Simulation summary

* CrFePtPd (No. 25), +1.12% [001]/[010] shear strain: vdW-DF-cx N(E) within ~0.4 eV of E_F 0.940 states/eV per atom, maximum site-projected spin moment 2.874 μ_B
* RbMn₂VO₇ (No. 13): r2SCAN magnetic moment per atom 0.5 Bohr magnetons per atom
* Pt₂Pd₂GeSi₃ (No. 6), -1% equibiaxial strain in (001): PBE lattice constant a 5.636 angstrom, b-axis length 3.552 angstrom, cell parameter along the c axis 6.191 angstrom, theoretical density 10.18 g/cc, average nearest-neighbor distance ⟨d_NN⟩ 2.447 angstrom, smallest first-neighbour distance of silicon 2.408 angstrom
* Sr2TiSnO6 (P4/mmm): PW91 (remark: doubtful: it includes the strain energy of another functional's geometry) formation energy from the elements -2.7 eV per atom
* Hf₂ZrGeSi₂N₈ (No. 5), +2% axial strain in the [010] direction: PBEsol maximum distance from Si to its first-shell neighbors 1.771 angstrom, average lateral strain -0.710 %
* CaAl₂HfO₆ (No. 123): r2SCAN+rVV10 average volume per atom 10 Å³ per atom
* KW₃O₉ (No. 183), +1.6% axial strain in the [0001] direction: PBE average volume per atom 14 Å³ per atom
* K3BaSe2Br (P4/mmm): rev-vdW-DF2 (remark: without LO-TO splitting) top zone-centre optical mode 139 cm⁻¹
* Ga₂Al₃P₄As (No. 160): r2SCAN lattice constant a 3.896 angstrom, cell parameter along the c axis 47.70 angstrom, theoretical density 3.331 g/cc, average nearest-neighbor distance ⟨d_NN⟩ 2.375 angstrom
* Fe₂CoPd (No. 123): PBEsol magnetic moment per atom 1.8 Bohr magnetons per atom
* FePS₃ (No. 12): r2SCAN+rVV10 magnetic moment per atom 0.8 Bohr magnetons per atom
* GeSi₃C₃Sn (No. 156), +1.2% equibiaxial strain in (112̄0): PET-OMat-S (machine-learned potential) average volume per atom 14 Å³ per atom